Simulation summary

## SrAsH (No. 11), +1.6% biaxial strain parallel to (010)
DFT-r2SCAN results
average volume per atom: 22.9 Å3/atom

## Ba4Co2Ag2CN (I4/mmm)
DFT-r2SCAN results
average volume per atom: 24.3 Å3/atom

## BeZnSn₂P₂As₂ (No. 1)
DFT-PBEsol results
average volume per atom: 22.1 Å3/atom

## TaNb₂Si₂ (No. 127)
DFT-HSE06 results
average volume per atom: 15.6 Å3/atom